Computed values

Crystal; Symmetry; Functional; Eg (r2SCAN+SOC) [eV]
monoclinic C16H13ClO2; No. 4; r²SCAN + spin-orbit coupling; 2.18
beta-lanthanum scandium borate; -; r²SCAN + spin-orbit coupling; 4.49
monoclinic RbSnSbTe3; No. 11; r²SCAN + spin-orbit coupling; 0.66
trigonal KPbSbBr6; No. 163; r²SCAN + spin-orbit coupling; 2.67